Simulation summary

Crystal; Space group; System; Theory; Remark; Result
RuHfZr; I4mm; -; r²SCAN+SOC; -; energy of formation -0.5 eV per atom
VNb2N3; Amm2; -; DFT-PBEsol; -; energy of formation -1.3 eV per atom
ordered Hg0.25Cd0.75S0.25Te0.75; P3m1; -; DFT-PBEsol; -; bulk modulus 44 GPa
TlRbCs3Br5; P1; -; DFT-HSE06; -; bulk modulus 11 GPa
GaAu2Y3; P4/mmm; uniaxial strain ∥ [100]: +1.5%; HSE12s+SOC; -; "density of states within about 0.2 eV of the Fermi level 0.464 states/eV per atom; energy relative to the unstrained cell 1.479 meV/atom; uniaxial stress, positive in tension 1.215 GPa"
Al4AsBi3; R3m; -; SevenNet-l3i5 (machine-learned potential); without LO-TO splitting; top optical phonon 275 cm⁻¹
LuMg2As2; P-3m1; lattice parameters set to Mg2LaAs2 values; DFT-HSE06; -; calculated band gap 0.0 eV
LiBaAs; P4/nmm; -; DFT-r2SCAN; doubtful; mean electron mass 0.20 electron masses
Mn2Ge; I4/mmm; -; DFT (LDA); -; calculated band gap 0.0 eV
Ru2ScP2; I4/mmm; -; DFT-PBEsol; -; resistivity at 300 K 19 μΩ cm
CsBrF2; R-3m; +1.5% biaxial strain in the (0001) plane, other dimensions held; DFT-r2SCAN; -; "lowest optical phonon at the zone centre (negative if imaginary) 64.94 cm⁻¹; mean electronic relative permittivity 2.541; long-wavelength refractive index (mean over directions) 1.594; birefringence (extraordinary less ordinary index) 0.223"
MnZr3O; Pm-3m; uniaxial strain ∥ [110]: -2%; DFT-PBEsol; -; "density of states within about 0.2 eV of the Fermi level 0.854 states/eV per atom; spin polarisation near the Fermi level -16.97 %; largest spin moment on one atom 3.365 μB; energy relative to the unstrained cell 3.315 meV/atom; uniaxial stress, positive in tension -3.021 GPa"
ZnMg5O6; P-3m1; (0001) biaxial strain, ε = +2.25%; WC; -; calculated smallest direct gap 3.341 eV
ordered Cs0.5Rb0.5PbI3; Pmn21; -; DFT-PBEsol; -; "transverse speed of sound in a polycrystal 1.083 km/s; elastic Debye temperature 102.9 K"
NaPtPS4; I4/mcm; at 1.5 GPa; DFT (LDA); -; volume 20 Å³ per atom
ordered InP0.2Sb0.8; R3m; -; r²SCAN+SOC; doubtful: the gap is so narrow that the bands may be crossed or inverted; calculated smallest direct gap 0.037 eV
Zn3Ca2; Immm; -; r²SCAN+D4; doubtful: it includes the strain energy of another functional's geometry; energy of formation -0.3 eV per atom
AuNiSr2P2; P-6m2; -; DFT-HSE06; -; "density of states within about 0.2 eV of the Fermi level 0.183 states/eV per atom; shear modulus (Hill average) 29.55 GPa; Young's modulus (Hill average) 78.39 GPa; elastic constant C11 131.8 GPa; elastic constant C12 94.20 GPa; elastic constant C13 34.96 GPa"
HfCs2Se3; Cmcm; -; MACE-MPA-0+D3(BJ) (machine-learned potential); -; energy of formation -1.4 eV per atom
Ca2SeH2; I4/mmm; -; DFT-r2SCAN; without LO-TO splitting; top optical phonon 1044 cm⁻¹
ordered In0.5Ga0.25Al0.25P; Pm; uniaxial strain ∥ [010]: -2%; DFT-PBEsol; -; "energy relative to the unstrained cell 3.034 meV/atom; uniaxial stress, positive in tension -2.150 GPa"
ordered Cd2PtIn0.5Al0.5; P-6m2; -; PET-OMAD-S (machine-learned potential); -; lowest optical phonon at the zone centre (negative if imaginary) 50.49 cm⁻¹
ordered K0.4Li0.6I; C2/m; shear strain of +3.6% between the [001] and [010] directions; DFT-HSE06; -; calculated band gap 4.9 eV
BiAuLiCs; Ama2; -; DFT-PBEsol; -; calculated band gap 0.2 eV